* In2PS (P-6m2, #187): r²SCAN shear modulus 25 GPa, elastic modulus 68 GPa
* LaIrO3 (Pnma, #62): r²SCAN shear modulus 55 GPa, elastic modulus 150 GPa
* ordered LiTa0.5Nb0.5IrGa (R3m, #160): r2SCAN+rVV10 shear modulus 93 GPa, elastic modulus 241 GPa
* Sr2Y6SbSe7 (Fm-3m, #225): PBEsol shear modulus 43 GPa, elastic modulus 107 GPa
* SrPbLa2Ni2Ru2O12 (R3, #146): r²SCAN shear modulus 55 GPa, elastic modulus 149 GPa
* Cs3InSbAs (Ima2, #46): r2SCAN+rVV10 shear modulus 7 GPa, elastic modulus 18 GPa
* ScHfPd6 (Fm-3m, #225): r²SCAN shear modulus 84 GPa, elastic modulus 218 GPa
* LiTi6N7 (R-3, #148): r²SCAN shear modulus 200 GPa, elastic modulus 480 GPa